According to revTPSS, a two-dimensional (2D) nanosheet of TiS<sub>3</sub> [Cmcm] (2 layers) (remark: doubtful: the gap is so narrow that the bands may be inverted) has a hole effective mass (harmonic mean over directions) of 0.480 mₑ.
According to rVV10, a two-dimensional (2D) nanosheet of Ti<sub>2</sub>TeSe<sub>6</sub> [C2/m] (1 layer) (remark: doubtful: the gap is so narrow that the bands may be inverted) has a hole effective mass (harmonic mean over directions) of 0.735 mₑ.
At the r2SCAN+D3(BJ)-ATM level, Ga<sub>2</sub>AlAsSe<sub>3</sub> [Cm] shows a hole effective mass (harmonic mean over directions) of 0.738 mₑ.
According to GAM, InAsO<sub>4</sub> [I4<sub>1</sub>/amd] has a hole effective mass (harmonic mean over directions) of 2.940 mₑ.
At the r2SCAN meta-GGA level, MgCdZn<sub>2</sub>O<sub>4</sub> [I-4m2] (remark: doubtful) shows a hole effective mass (harmonic mean over directions) of 0.687 mₑ.
At the WC level, Ag<sub>2</sub>CdSiS<sub>3</sub>Se [Cm] shows a hole effective mass (harmonic mean over directions) of 0.798 mₑ.
At the r2SCAN-L level, Cd<sub>2</sub>TaNbO<sub>7</sub> [Cm] (remark: doubtful) shows a hole effective mass (harmonic mean over directions) of 1.835 mₑ.
At the SG4 level, Cs2RbTcO4 [I-42m] (remark: doubtful) shows a hole effective mass (harmonic mean over directions) of 5.240 mₑ.